First-principles data

Calculations on PbCd5S3Te3 (space group Cm) with DFT (r2SCAN) yield an a-axis length of 15.24 Å, a cell length b of 4.409 Å and a lattice constant c of 12.66 Å.

With r²SCAN+SOC, we obtain for the Ti4Nb4Ir(110) surface (space group I4/mmm) (film thickness 13.6 Å) (remark: doubtful: it includes the strain energy of another functional's geometry) a γ_surf of 2.23 J m-2.

With hybrid DFT (HSE06), we obtain for Ca2TiIr3 (space group P63/mmc) an electronic density of states near the Fermi level (within about 0.4 eV) of 0.504 states/eV per atom.

With r²SCAN+rVV10, we obtain for the MgCu5(110) surface (space group C2/m) (film thickness 10.0 Å) a γ_surf of 1.87 J m-2.